hydroxylated (-111) face of monoclinic-phase HfO2 bearing 2.3 terminal and 2.3 bridging OH groups per square nanometer, surface Hf atom (bonded to 6 O, and to Cl of the adsorbate; 1.6 Å below the adsorbate-free surface's top heavy atom; one of 3 alike) beside reacted Si2Cl6 (split into Cl5Si2 (on Hf and O) and Cl (on Hf)), adsorbed at a surface density of 0.76 × 10¹⁴ per cm² by r²SCAN ΔSCF on r²SCAN+rVV10 geometries (remark: its lab check passed, but had no case like this; other products may be lower; less sure for a transition metal in a compound) -> core-level Hf 4f7/2 binding-energy shift (relative to the substrate's own line) 0.19 eV, initial-state part of the Hf 4f7/2 shift (relative to the substrate's own line) 0.14 eV, final-state (screening) part of the Hf 4f7/2 shift (relative to the substrate's own line) 0.05 eV
Cl on O's site in amorphous In-Zn oxide (In:Zn = 2:1), at an O site originally bonded to Zn at 1.87 Å, In at 2.04 Å, Zn at 2.05 Å by HSE06 (relaxed in HSE06) (remark: a learned potential made the glass; not checked against measurements; one site in one model) -> transition level below conduction band (+1/-1) -0.59 eV
dissociation of adsorbed C2H6 into 2 adsorbed CH3 on the Si-terminated NbSi2(10-12) surface by harmonic transition-state theory on r²SCAN+rVV10//rev-vdW-DF2 (remark: the same calculation in rev-vdW-DF2 missed its lab check on barriers) -> log10 of the forward rate constant in s⁻¹ (200 °C) -10.1, log10 of the forward rate constant in s⁻¹ (300 °C) -6.3, log10 of the forward rate constant in s⁻¹ (400 °C) -3.5, log10 of the backward rate constant in s⁻¹ (300 °C, per site at unit coverages) -12.8, log10 of the reaction probability per collision from the gas (300 °C) -18.3
α-cristobalite SiO2(101) with 4.9 single silanols per nm², In atom (in C6H19HfInN3O2; bonded to 2 O and N, and to 2 O of the surface) of the adsorbed product of the step In-O-H* + Hf(NMe2)4 → In-O-Hf(NMe2)3* + HNMe2 (earlier: InMe3 binds at O-H and loses Me as CH4, then H2O replaces the grafted group's Me with OH, releasing CH4 (twice)), coverage 0.61 per nm² by PBEsol ΔSCF on r²SCAN+rVV10 geometries (remark: not checked against measurements; the product may have lower forms) -> core-level In 3d5/2 binding-energy shift (relative to In bonded to 3 C in gaseous InMe3) 0.24 eV